DFT results

1. gaseous FeF(CO)⁻, triplet, anion of: carbonylfluoroiron: ωB97X-D3(BJ) Fe-F distance 1.852 Å, Fe-C distance 1.713 Å, C-Fe-F angle 180 degrees
2. 64-degree asymmetric boundary joining the (-1 -3 5) and (-2 0 1) faces of two MnP-type NiSi grains: LAK + Landauer transport (remark: the same calculation in r2SCAN missed its lab check on pure metals' clean boundaries) specific resistance 2.40 fΩ m², mean electron reflection probability (incident from the (-1 -3 5) grain) 56.1 %, mean electron reflection probability (incident from the (-2 0 1) grain) 61.3 %, Landauer conductance per area 0.2449 ×10¹⁵ S/m²
3. a free-standing (101) film of 3 cation layers cut from tetragonal (P42/nmc) ZrO2, indexed on a 3.6 × 3.6 × 5.2 Å cell, with 4 H2O taken up on each face per 45 Å² cell: r2SCAN on r2SCAN+rVV10 geometries (remark: not checked against measurements) energy relative to the bulk monoclinic (P21/c) phase and free H2O at 0 K -77.0 meV per cation, energy of the crystal that it was cut from relative to the bulk monoclinic (P21/c) phase 79.8 meV per cation
4. binding of neutral C4H4O4 to [TaO(OH)3(H2O)2] in water yielding [Ta(C4H2O4)(OH)3(H2O)] and 2 H2O, ligand, in any protonation state: maleate: r2SCAN-D4/SMD//B3LYP-D4 with 12 explicit outer waters (remark: not checked against measurements, and ωB97M-V/SMD's mean absolute error on binding constants is 1.8 log units) log10 of the equilibrium constant at 25 °C 2.8
5. manganese–tungsten neutral-atom pair in isolation, lowest-energy state found, zero impact parameter, as a function of c.m. collision energy: scalar-relativistic MP2 (remark: not checked against measurements; lacks spin-orbit coupling, which matters here; far from CCSD(T), as second order isn't enough) distance of closest approach (at 1 eV) 1.971 Å, distance of closest approach (at 3 eV) 1.370 Å, distance of closest approach (at 10 eV) 1.316 Å, distance of closest approach (at 30 eV) 1.210 Å
6. the gas-phase reaction MoOCl4 + Si(OOH)(OSiH3)3 → MoO(OOSi(OSiH3)3)Cl3 + HCl, second reactant: a molecular model of a hydroperoxide; surface modeled: silica: transition-state theory with Eckart tunneling on PBE0-D3(BJ)//ωB97X-D3(BJ) (remark: not checked against measurements) log10 of the rate constant in cm³ molecule⁻¹ s⁻¹ (100 °C, high-pressure limit) -17.6, log10 of the rate constant in cm³ molecule⁻¹ s⁻¹ (200 °C, high-pressure limit) -17.4, log10 of the rate constant in cm³ molecule⁻¹ s⁻¹ (300 °C, high-pressure limit) -17.3, log10 of the rate constant in cm³ molecule⁻¹ s⁻¹ (400 °C, high-pressure limit) -17.2
7. HCl adsorbed on OH-terminated amorphous HfO2 (6.7 OH nm⁻²), molecular adsorption, coverage 0.84 nm⁻²: rev-vdW-DF2//r2SCAN+rVV10 (remark: not checked against measurements; one small patch, and a learned potential made the glass; at best metastable, as a reacted form is lower in r2SCAN+rVV10) adsorption energy (negative if bound) -0.53 eV
8. IrSi (iridium monosilicide) (Pnma, orthorhombic), suspended (100)-oriented film, 0.83 nm in thickness,, 9 atomic planes, both surfaces ending in Si 1.00 Å above the adjacent Ir plane as cut: PBEsol + non-self-consistent spin-orbit coupling on rescaled r2SCAN geometries density of states at the Fermi level 0.578 states/(eV atom)